Simulation summary

We ran r2SCAN meta-GGA on Mn2B3 (P63/mmc) and found that its volume is 7.9 Å³ per atom.

When CsRb3P2F10 (Pmm2) is calculated with r2SCAN+D4, the volume is 19.2 Å³ per atom.